Calculations on the (100) surface of Zr5TiC6 [C2/m] (6.9 Å film) with vdW-DF-C09 (remark: doubtful: it includes the strain energy of another functional's geometry) yield a surface energy of 2.06 J/m2.
Calculations on a (311) slab of L12 Cu3Pt (6.6 Å slab) with MEAM (force field) yield a surface energy of 1.67 J/m2.
Calculations on a (100) slab of zinc antimonide ZnSb2 [P43212] (8.9 Å slab) with PET-OMat-S+D3(BJ) (machine-learned potential) yield a surface energy of 0.56 J/m2.
Calculations on a (010) slab of Y-Cu-Ga compound Y2Cu2Ga [C2/c] (5.4 Å slab) with PET-MAD-S 1.6 (machine-learned potential) yield a surface energy of 1.27 J/m2.
With PET-MAD-S 1.6 (machine-learned potential), we obtain for a (11-20) slab of Ba-Pd-Ag compound BaPdAg2 [R-3m] (4.6 Å slab) a surface energy of 0.75 J/m2.
With rSCAN, we obtain for a (110) slab of ClFRb [I4/mmm] (8.4 Å slab) (remark: doubtful: it includes the strain energy of another functional's geometry) a surface energy of 0.14 J/m2.
Calculations on a (11-20) slab of Ba-Mg-Au-Ag compound BaMgAuAg [R3m] (4.7 Å slab) with DFT-PBEsol yield a surface energy of 0.69 J/m2.
Calculations on a (110) slab of sodium thallium aluminum fluoride NaTl2AlF6 [Fm-3m] (5.9 Å slab) with vdW-DF3-opt2 (remark: doubtful: it includes the strain energy of another functional's geometry) yield a surface energy of 0.46 J/m2.
Calculations on the (100) surface of RuSn2 [I4/mcm] (15.9 Å film) with vdW-DF-cx (remark: doubtful: it includes the strain energy of another functional's geometry) yield a surface energy of 1.43 J/m2.
With SOGGA, we obtain for a (110) slab of Sr-Zn-In compound Sr4ZnIn [P4/mmm] (8.4 Å slab) (remark: doubtful: it includes the strain energy of another functional's geometry) a surface energy of 0.52 J/m2.
With HSEsol, we obtain for a (101) slab of ordered Zr0.2Ti0.8 [I4/m] (10.5 Å slab) (remark: doubtful: it includes the strain energy of another functional's geometry) a surface energy of 2.18 J/m2.
With PBEsol+SOC, we obtain for the (10-10) surface of FeCo4Pt [P6/mmm] (3.5 Å film) a surface energy of 2.53 J/m2.
Calculations on the (110) surface of MgYAu2 [P4/mmm] (7.2 Å film) with HSE12s (remark: doubtful: it includes the strain energy of another functional's geometry) yield a surface energy of 0.88 J/m2.
Calculations on a (100) slab of niobium nickel antimonide Nb3Ni5Sb5 [C2] (13.8 Å slab) with DFT-r2SCAN yield a surface energy of 1.74 J/m2.
Calculations on the (110) surface of HfZrMoZn [P4mm] (7.1 Å film) with DFT-PBEsol yield a surface energy of 2.04 J/m2.
Calculations on a (100) slab of Mg-La-Y compound MgLaY [I4mm] (7.5 Å slab) with DFT-r2SCAN yield a surface energy of 0.89 J/m2.
With DFT-HSE06, we obtain for a (100) slab of palladium platinum germanide PdPtGe [P4/nmm] (7.7 Å slab) (remark: doubtful: it includes the strain energy of another functional's geometry) a surface energy of 1.38 J/m2.
Calculations on the (010) surface of TaRuSi [Pnma] (7.7 Å film) with r2SCAN+SOC (remark: doubtful: it includes the strain energy of another functional's geometry) yield a surface energy of 3.03 J/m2.
With optB88-vdW, we obtain for a (100) slab of lithium tin oxide Li2SnO3 [Cmc21] (15.1 Å slab) (remark: doubtful: it includes the strain energy of another functional's geometry) a surface energy of 0.79 J/m2.
With DFT-PBEsol, we obtain for the (100) surface of CdSe [Pmmn] (4.3 Å film) a surface energy of 0.26 J/m2.
Calculations on the (100) surface of HfTaSi [P4/nmm] (11.3 Å film) with DFT (LDA) (remark: doubtful: it includes the strain energy of another functional's geometry) yield a surface energy of 2.93 J/m2.
With MACE-MPA-0 (machine-learned potential), we obtain for the (10-10) surface of UPdGa [P-62m] (11.7 Å film) a surface energy of 1.48 J/m2.
Calculations on the (001) surface of Pt5PdCu6 [P2/m] (13.0 Å film) with MACE-MPA-0 (machine-learned potential) yield a surface energy of 1.36 J/m2.
Calculations on a (001) slab of AgBO2 [C2/c] (9.5 Å slab) with DFT-r2SCAN yield a surface energy of 0.68 J/m2.